Simulation summary

Calculations on Sn4Cu3Au in P2/m (+1% biaxial strain in the (001) plane) with PBEsol yield an a-axis length of 5.170 Å, a lattice parameter b of 4.230 Å, a length of lattice vector c of 7.138 Å, a theoretical density of 9.176 g/cm3, a mean NN distance of 2.627 Å and a shortest center-to-vertex distance in the Au coordination polyhedron of 2.585 Å.